[r2SCAN+rVV10] a single Zr adatom on monolayer WS2: d_min(adatom–S) at the saddle point of the lowest-energy hopping path = 2.60 Å, Δz from the clean surface's topmost atom, at the saddle point of the hop with the lowest activation energy = 2.08 Å, q_Bader at the saddle point of the easiest hop = 0.74 e, size of the adatom's Hirshfeld spin moment at the activated state of the easiest hop = 2.78 μB